DFT (r2SCAN) predicts that hexagonal La12HfNi23Rh36 (P-6m2) has a shear modulus of 70 GPa and a Young's modulus of 186 GPa.
DFT (r2SCAN) predicts that orthorhombic MgZn2S3 (Fdd2) has a shear modulus of 29 GPa and a Young's modulus of 77 GPa.
DFT (r2SCAN) gives ZrTiIr (P4/nmm) a shear modulus of 71 GPa and a Young's modulus of 186 GPa.
DFT (r2SCAN) gives monoclinic Y2MnFeO6 (P21/c) a shear modulus of 78 GPa and a Young's modulus of 204 GPa.
DFT (r2SCAN) gives L12 Cu3Al a shear modulus of 45 GPa.
DFT (r2SCAN) gives rhombohedral iridium trioxide (R-3c) a shear modulus of 102 GPa and a Young's modulus of 244 GPa.
r²SCAN+rVV10 predicts that monoclinic InSbBr6 (C2) has a shear modulus of 8 GPa and a Young's modulus of 19 GPa.
DFT (r2SCAN) gives rhombohedral SmYFe6 (R3m) a shear modulus of 39 GPa and a Young's modulus of 103 GPa.
r²SCAN+U predicts that tetragonal nickel rhodite (I41md) has a shear modulus of 51 GPa and a Young's modulus of 140 GPa.
DFT (r2SCAN) gives B2 CoGa a shear modulus of 93 GPa and a Young's modulus of 239 GPa.
DFT (r2SCAN) predicts that trigonal ScTa4C4 (P-3m1) has a shear modulus of 177 GPa and a Young's modulus of 437 GPa.
DFT-PBEsol predicts that tetragonal Nb4GaB (P4/mcc) has a shear modulus of 115 GPa and a Young's modulus of 291 GPa.